Compound  Space group  Method  Result
tetragonal La2Zn5Si3  P-4m2, #115  r2SCAN  lanthanum electric field gradient (Vzz) 1.73 ×10²¹ V/m²; La-site field-gradient asymmetry parameter 0.76; La quadrupolar coupling constant CQ (absolute value) 8.62 MHz; position of the highest-frequency peak in the lanthanum NQR spectrum 1.73 MHz
trigonal CsTlMoBr6  P-31c, #163  r2SCAN+U+rVV10  molybdenum electric field gradient (Vzz) -0.18 ×10²¹ V/m²; Mo-site field-gradient asymmetry parameter 0.00; Mo quadrupolar coupling constant CQ (absolute value) 0.096 MHz; position of the highest-frequency peak in the molybdenum NQR spectrum 0.029 MHz; bromine electric field gradient (Vzz) -22.7 ×10²¹ V/m²; Br-site field-gradient asymmetry parameter 0.67